First-principles data

hybrid DFT (HSE06) predicts that a Si vacancy with added 2 H near the interface of HfO2/SiO2 on Si0.75Ge0.25(001) strained to Si (distance into Si0.75Ge0.25 from interface 1: 3.1 Å (upper (001) face of Si0.75Ge0.25, SiO2 overlayer)) (remark: one site in one model; the defect moves or rebonds away from this site; an unsure charge correction; not checked against measurements) has a binding energy (positive if bound) relative to 2 separate atoms of interstitial H 6.6 Å into the Si0.75Ge0.25 (Fermi level at the VBM of Si0.75Ge0.25) of 1.83 eV, a binding energy (positive if bound) relative to 2 separate atoms of interstitial H 6.6 Å into the Si0.75Ge0.25 (Fermi level at mid-gap of Si0.75Ge0.25) of 0.92 eV and a binding energy (positive if bound) relative to 2 separate atoms of interstitial H 6.6 Å into the Si0.75Ge0.25 (Fermi level at the CBM of Si0.75Ge0.25) of -1.46 eV.